First-principles data

| formula | symmetry | case | method | remark | result |
|---|---|---|---|---|---|
| olivine iron thiogermanate | - | - | DFT (r2SCAN) | - | isochoric specific heat at 298 K 0.506 J/(g K) |
| Al3Ca3Ge2Pt | P-62m, hexagonal | - | PBEsol + spin-orbit coupling | - | electron phonon coupling lambda 0.26; three lowest branches share of lambda 14 %; superconducting temperature 0.00 K; superconducting temperature anisotropic 0.00 K; Sommerfeld coefficient with phonon enhancement 8.1 mJ/(K² mol of formula units); states of both spins at Fermi level 0.30 per eV per atom |
| GePtSc | Pnma, orthorhombic | - | DFT (r2SCAN) | - | superconducting temperature at other mu star (0.10) 1.1 K; superconducting temperature at other mu star (0.16) 0.26 K |
| KTlO | C2/m | - | DFT (r2SCAN) | - | highest polar longitudinal frequency 446 cm-1 |
| Ba2Sb2Zn | Ibam, orthorhombic | - | r2SCAN + spin-orbit coupling | The undoped crystal's own electrons and holes change the coefficient by 10 μV/K or more up to 10¹⁹ per cm³ at 600 K and up to 10¹⁹ at 900 K, and the second set's often at heavier doping and lower temperature too. Those values hang on the gap, and on giving electrons and holes the same relaxation time. r2SCAN usually makes a gap too narrow. HSE06 gives these bands a gap of 0.58 eV | undoped Seebeck coefficient with scattering by density of states (300 K) 390 μV/K; undoped Seebeck coefficient with scattering by density of states (600 K) 181 μV/K; undoped Seebeck coefficient with scattering by density of states (900 K) 97 μV/K |
| CaF6Sn2 | P-1, triclinic | mobile electrons | HSE06 + spin-orbit coupling | - | Seebeck coefficient at 300 K (doping 1e+18 per cm³) -548 μV/K; Seebeck coefficient at 300 K (doping 1e+19 per cm³) -351 μV/K; Seebeck coefficient at 300 K (doping 1e+20 per cm³) -163 μV/K; Seebeck coefficient at 300 K (doping 1e+21 per cm³) -65 μV/K |
| SrGaGe | P63/mmc | - | DFT (r2SCAN) | - | resistivity rise at 300 K 0.35 % per K; resistivity at 77 K 21 μΩ cm; resistivity of 8nm wire along best of three axes at 300 K 90 μΩ cm; current weighted mean free path at 300 K 3.0 nm; Drude lifetime at 300 K 5.7 fs; electronic thermal conductivity by Wiedemann Franz at 300 K 7.0 W/(m K) |
| GaRhO3 | Cmc21 | - | r2SCAN+rVV10 | - | non-polar reference's energy above the crystal 409 meV/atom |
| Al5Bi3S12 | Ia-3d, cubic | - | DFT (r2SCAN) | - | vibrational free energy (50 K) 42 meV/atom; vibrational free energy (100 K) 38 meV/atom; vibrational free energy (200 K) 22 meV/atom; vibrational free energy (298 K) -3 meV/atom; vibrational free energy (600 K) -123 meV/atom; vibrational free energy (1000 K) -339 meV/atom |
| Ti(IO3)4 (titanium iodate) | P-1, triclinic | - | r2SCAN+rVV10 | - | nearest neighbours (I–O) 1.78 Å; nearest neighbours (Ti–O) 1.92 Å |
| stillwellite-type strontium borophosphate | - | at a temperature of 300 K | DFT (r2SCAN) | - | frequency below which heat is carried (50%) 144 cm-1; frequency below which heat is carried (90%) 643 cm-1 |
| Ba2O5Te2 | Pm, monoclinic | - | DFT (r2SCAN) | signs depend on the cell's orientation | Pockels coefficient (r31) 0.40 pm/V; Pockels coefficient (r11) -0.28 pm/V; Pockels coefficient (r51) 0.17 pm/V; Pockels coefficient (r21) -0.13 pm/V |
| Ca2O3Sr | P-3m1, trigonal | at a temperature of 300 K | DFT (r2SCAN) | - | cubic forces at classical thermal displacements percent of harmonic 15; four phonon percent of heat carrying phonons scattering 7; tunnelling percent of conductivity 3 |
| Nb2O10TiU | Fddd, orthorhombic | p-type conduction | r2SCAN + spin-orbit coupling | The holes are so heavy that they may hop rather than move in bands, which the calculation assumes | Seebeck coefficient at 900 K (doping 1e+18 per cm³) 869 μV/K; Seebeck coefficient at 900 K (doping 1e+19 per cm³) 671 μV/K; Seebeck coefficient at 900 K (doping 1e+20 per cm³) 473 μV/K; Seebeck coefficient at 900 K (doping 1e+21 per cm³) 277 μV/K |
| Ca2NBr (calcium nitride bromide) | R-3m, rhombohedral | mobile electrons | r2SCAN + spin-orbit coupling | - | Seebeck coefficient at 600 K (doping 1e+18 per cm³) -631 μV/K; Seebeck coefficient at 600 K (doping 1e+19 per cm³) -434 μV/K; Seebeck coefficient at 600 K (doping 1e+20 per cm³) -241 μV/K; Seebeck coefficient at 600 K (doping 1e+21 per cm³) -85 μV/K |
| MnN5Sr6 | P63/mcm, hexagonal | - | r2SCAN and HSE06 | - | static dielectric constant 14.8 |